DFT results

r2SCAN run on La3NOS2 in No. 12 finished: average electron effective mass = 1.02 m_0
PBEsol run on Cd2SnZn2Te5 in No. 8, Cm ordered phase, 53% dissimilar pairs finished: average electron effective mass = 0.52 m_0